DFT results

At the r2SCAN level, hexagonal Sc$_6$MnSb$_2$ (P-62m) shows a plasma energy of 1.66 eV, an rms Fermi velocity ⟨v_F²⟩^(1/2) of 2.25 ×10⁵ m/s, a ρ$_{0λ}$ product of 42.5 ×10⁻¹⁶ Ω m², a smallest principal plasma frequency of 1.37 eV, a largest principal value of ω$_p$ of 2.12 eV and a product of resistivity and electron mean free path along the most favourable axis of 27.0 ×10⁻¹⁶ Ω m². At the r2SCAN level, SrMg2In2 (I4/mmm) shows a plasma energy of 4.73 eV, an rms Fermi velocity ⟨v_F²⟩^(1/2) of 6.53 ×10⁵ m/s, a ρ$_{0λ}$ product of 15.8 ×10⁻¹⁶ Ω m², a smallest principal plasma frequency of 4.49 eV, a largest principal value of ω$_p$ of 4.84 eV and a product of resistivity and electron mean free path along the most favourable axis of 15.6 ×10⁻¹⁶ Ω m². At the r2SCAN level, monoclinic SrIr$_2$In$_2$ (P2$_1$/m) shows a plasma energy of 3.43 eV, an rms Fermi velocity ⟨v_F²⟩^(1/2) of 4.61 ×10⁵ m/s, a ρ$_{0λ}$ product of 20.3 ×10⁻¹⁶ Ω m², a smallest principal plasma frequency of 2.49 eV, a largest principal value of ω$_p$ of 4.39 eV and a product of resistivity and electron mean free path along the most favourable axis of 12.6 ×10⁻¹⁶ Ω m². At the r2SCAN level, Y6C2Se3S (C2/m) shows a plasma energy of 3.20 eV, an rms Fermi velocity ⟨v_F²⟩^(1/2) of 4.99 ×10⁵ m/s, a ρ$_{0λ}$ product of 25.7 ×10⁻¹⁶ Ω m², a smallest principal plasma frequency of 2.77 eV, a largest principal value of ω$_p$ of 3.54 eV and a product of resistivity and electron mean free path along the most favourable axis of 21.3 ×10⁻¹⁶ Ω m². At the r2SCAN level, tetragonal PaPdPN (P4/nmm) shows a plasma energy of 2.56 eV, an rms Fermi velocity ⟨v_F²⟩^(1/2) of 2.08 ×10⁵ m/s, a ρ$_{0λ}$ product of 16.9 ×10⁻¹⁶ Ω m², a smallest principal plasma frequency of 1.37 eV, a largest principal value of ω$_p$ of 2.98 eV and a product of resistivity and electron mean free path along the most favourable axis of 12.4 ×10⁻¹⁶ Ω m². According to r2SCAN, orthorhombic Co$_2$PdPt (Cmmm) has a plasma energy of 6.38 eV, an rms Fermi velocity ⟨v_F²⟩^(1/2) of 5.39 ×10⁵ m/s, a ρ$_{0λ}$ product of 7.83 ×10⁻¹⁶ Ω m², a smallest principal plasma frequency of 6.05 eV, a largest principal value of ω$_p$ of 6.90 eV and a product of resistivity and electron mean free path along the most favourable axis of 6.60 ×10⁻¹⁶ Ω m². At the r2SCAN level, tetragonal Y$_2$FeRuSi$_2$ (P-4m2) shows a plasma energy of 1.89 eV, an rms Fermi velocity ⟨v_F²⟩^(1/2) of 2.35 ×10⁵ m/s, a ρ$_{0λ}$ product of 35.4 ×10⁻¹⁶ Ω m², a smallest principal plasma frequency of 1.83 eV, a largest principal value of ω$_p$ of 2.01 eV and a product of resistivity and electron mean free path along the most favourable axis of 35.2 ×10⁻¹⁶ Ω m². According to r2SCAN, cubic CrS$_2$ (Fd-3m) has a plasma energy of 2.26 eV, an rms Fermi velocity ⟨v_F²⟩^(1/2) of 1.99 ×10⁵ m/s, a ρ$_{0λ}$ product of 21.7 ×10⁻¹⁶ Ω m² and a spin polarization of the current of 44 %.